r2SCAN meta-GGA predicts that PrMgPdZn3 in R3m has a volume of 18.2 Å³/atom.

full matrix elements in PBEsol, on HSE06's bands predicts that Li3Zn2SbO6 in C2/m, #12 (carriers: electrons) has an electron mobility from full matrix elements of 100 cm²/(V s).

r2SCAN, from the optical spectrum predicts that BiThN in P4/nmm, #129 (wavelength: 1064, thickness: 10) has a plasma energy of the free electrons of 6.22 eV.

r2SCAN+rVV10 predicts that KSbSe2 in C2/c, #15 has a net moment of 0.00 μB/atom.

r2SCAN meta-GGA predicts that LiGaH4 in I-4 has a volume of 14.1 Å³/atom.

r2SCAN meta-GGA gives TiMnAs in Pnma, #62 a root-mean-square Fermi velocity of 2.73 10⁵ m/s and an excess of the majority spin's squared plasma frequency over the minority's of -1.3 eV².

r2SCAN meta-GGA gives Li2BiSbO6 in C2, #5 a density of 5.99 g/cm³, an energy above competing phases of 32 meV/atom and a cohesive energy of 4.07 eV/atom.

r2SCAN meta-GGA predicts that Li2Al in Cmcm, #63 has a width of the clear window above the lowest plasmon of 0.00 eV, a width of the hyperbolic range of photon energy of 0.00 eV, a chroma C* of 3, a lightness L* of 79, a redness a* of 2 and a yellowness b* of -2.